Simulation summary

HSE predicts that a neutral Ni vacancy (site 4 of 4) in Sc3Ni7P4 (space group C2/m) (28-atom supercell, elemental reference states) (remark: doubtful: it includes the strain energy of another functional's geometry) has a formation energy E_f of 1.34 eV.
MS-B86bl gives a neutral Hf antisite on the vanadium site in HfZrV4 (space group F-43m) (24-atom supercell, elemental reference states) (remark: doubtful: it includes the strain energy of another functional's geometry) a formation energy E_f of 0.62 eV.
r²SCAN+D3(BJ)-ATM gives a neutral Au antisite on the Cs site in Cs2AuBi (space group Cmcm) (32-atom supercell, elemental reference states) a formation energy E_f of 1.30 eV.
HSE predicts that a neutral Sc vacancy (site 1 of 2) in ScAgTe2 (space group P2/m) (32-atom supercell, elemental reference states) (remark: doubtful: it includes the strain energy of another functional's geometry) has a formation energy E_f of 4.88 eV.
GGA-PBEsol gives a neutral Fe antisite on the Cr site in Fe2CrCSn (space group P4/mmm) (30-atom supercell, elemental reference states) (remark: doubtful) a formation energy E_f of -0.09 eV.
r²SCAN gives a neutral Zr antisite on the Rh site in Zr2MoRh (space group Fm-3m) (32-atom supercell, elemental reference states) a formation energy E_f of 1.99 eV.
HSE gives a neutral Co antisite on the Ni site (next to 8 Al, 2 Co and 4 Rh) in Rh3CoNi3Al7 (space group P1) (28-atom supercell, elemental reference states) (remark: doubtful: it includes the strain energy of another functional's geometry) a formation energy E_f of 0.17 eV.
MACE-MPA-0+D3(BJ) (machine-learned potential) predicts that a neutral Ga antisite on the In site (site 1 of 3) in In3GaAl4P8 (space group P3m1) (48-atom supercell, elemental reference states) has a formation energy E_f of -0.56 eV.
r²SCAN+rVV10+SOC gives a neutral F vacancy (site 1 of 3) in Ag5InF8 (space group C2/m) (28-atom cell, from the pure elements) (remark: doubtful: it includes the strain energy of another functional's geometry) a formation energy E_f of 3.96 eV.
GGA-PBEsol gives a neutral Zn vacancy in Ba4Au3Zn (space group Pmm2) (32-atom supercell, elemental reference states) a formation energy E_f of 0.39 eV.
r²SCAN predicts that a neutral Hf self-interstitial in MgHf12Al3 (space group P4/mmm) (32-atom supercell, elemental reference states) has a formation energy E_f of 5.05 eV.
HSE gives neutral N in an interstitial position in Mg2AuAg (space group P4/mmm) (32-atom supercell, elemental reference states) (remark: doubtful: it includes the strain energy of another functional's geometry) a formation energy E_f of 1.19 eV.
PET-OMAD-S (machine-learned potential) gives a neutral Bi antisite on the Sn site in In5Sn2Bi4 (space group P2/m) (33-atom supercell, elemental reference states) a formation energy E_f of 0.03 eV.
HSE gives neutral N in an interstitial position in BaSrRhGe (space group R3m) (28-atom supercell, elemental reference states) (remark: doubtful: it includes the strain energy of another functional's geometry) a formation energy E_f of 0.82 eV.
r²SCAN gives a neutral P self-interstitial in In2Ga3P4As (space group Imm2) (30-atom supercell, elemental reference states) a formation energy E_f of 2.91 eV.
WC gives a neutral H interstitial in PbP2O6 (space group P21/c) (72-atom cell, from the pure elements) (remark: doubtful: it includes the strain energy of another functional's geometry) a formation energy E_f of 2.35 eV.
GGA-PBEsol gives a neutral Sn vacancy in PbCdSn2Se4 (space group Pmmm) (32-atom cell, from the pure elements) (remark: doubtful) a formation energy E_f of 0.84 eV.
PET-OMat-S (machine-learned potential) predicts that a neutral Te vacancy (site 5 of 6) in CdZn5Te6 (space group P3m1) (36-atom supercell, elemental reference states) has a formation energy E_f of 2.83 eV.
PET-OMAD-S (machine-learned potential) predicts that neutral B in an interstitial position in MgZrPd (space group P31m) (27-atom supercell, elemental reference states) has a formation energy E_f of 0.06 eV.
GGA-PBEsol gives a neutral Y antisite on the La site in LaYAsSb (space group R3m) (28-atom supercell, elemental reference states) a formation energy E_f of 0.09 eV.
GGA-PBEsol gives a neutral Ca vacancy (site 2 of 2) in Ca3Pt4Ga4 (space group I-42m) (33-atom supercell, elemental reference states) a formation energy E_f of 2.54 eV.
PET-OMAD-S (machine-learned potential) gives a neutral In antisite on the Pd site in Zr2Pd2Ag2InAl (space group P-4m2) (32-atom supercell, elemental reference states) a formation energy E_f of 1.66 eV.
r²SCAN predicts that a neutral Ga vacancy in GaAl3Sb4 (space group Pm) (32-atom supercell, elemental reference states) has a formation energy E_f of 2.89 eV.
GGA-PBEsol predicts that a neutral Cr vacancy (next to 2 Cr and 10 Ni) in Cr3Ni5 (space group Cmmm) (32-atom cell, Ni-rich) (remark: doubtful) has a formation energy E_f of 1.68 eV.
PET-OMat-S (machine-learned potential) gives neutral Ar in an interstitial position in Y2H2BrI3 (space group P3m1) (32-atom supercell, elemental reference states) (remark: doubtful: it includes the strain energy of another functional's geometry) a formation energy E_f of 1.87 eV.
GGA-PBEsol predicts that a neutral Sr antisite on the Na site in NaSr2RuO6 (space group P21/c) (40-atom supercell, elemental reference states) has a formation energy E_f of -2.81 eV.
r²SCAN+SOC predicts that a neutral Hf interstitial in La2HfRh4Ge3 (space group P-4m2) (30-atom cell, from the pure elements) (remark: doubtful: it includes the strain energy of another functional's geometry) has a formation energy E_f of 3.26 eV.
MACE-MPA-0 (machine-learned potential) predicts that a neutral Ti vacancy in NaTi2Cl6 (space group P-31m) (27-atom supercell, elemental reference states) has a formation energy E_f of 1.11 eV.
SevenNet-l3i5 (machine-learned potential) gives a neutral Sc vacancy (next to 5 Bi and 1 Te) in Sc5Bi4Te (space group I4/m) (30-atom supercell, elemental reference states) a formation energy E_f of 1.74 eV.
PET-OMat-S (machine-learned potential) gives a neutral Au vacancy in AuCu2Sn3 (space group P63/mmc) (36-atom supercell, elemental reference states) a formation energy E_f of 1.15 eV.
GAM predicts that a neutral Al antisite on the Co site (8-fold site) in Ru2Co3Al5 (space group P4/mmm) (40-atom supercell, elemental reference states) (remark: doubtful: it includes the strain energy of another functional's geometry) has a formation energy E_f of 0.84 eV.
r²SCAN+rVV10 predicts that a neutral Co vacancy in HCoO2 (space group R-3m) (64-atom cell, from the pure elements) (remark: doubtful: the cell's symmetry or starting geometry may have kept it from a lower structure) has a formation energy E_f of 4.97 eV.